Calculated properties

WMo in Cmmm (-2% biaxial strain in the (100) plane) was studied in PBEsol, where its mean atomic volume equals 15.2 Å3/atom.
Ni3CoHf2Si4 in C222 was studied in SevenNet-0 (machine-learned potential), where its mean atomic volume equals 13.6 Å3/atom.